Simulation summary

## trigonal CdPbSeTe(11-20) surface in P3m1, 6.9 Å thick layer
GGA-PBEsol results
E_surf: 0.19 J m⁻²

## orthorhombic ordered In0.5Ga0.5Sb(100) surface in Pmn21, 4.5 Å thick layer
GGA-PBEsol results
E_surf: 0.41 J m⁻²